Calculations on an O atom (bonded to 2 Ga and 1 Zn; 3.58 Å from the defect) at interstitial H (charge -1; as H on metal; nearest metals Ga at 1.5 Å and In at 3.3 Å) in reduced-density amorphous InGaZnO₄ (ρ = 4.75 g cm⁻³) with DFT-r2SCAN (remark: not checked against measurements; a learned potential made the glass; usually not the lowest form at this charge; without the cell's charged background, about 0.2 eV higher per unit of positive charge; with the core hole its sign may differ) yield an O 1s BE shift (initial state only) vs. mean O BE of the defect-free film of -0.20 eV and an O 1s binding energy shift without final-state effects, relative to the same atom in the absence of the defect of 0.05 eV.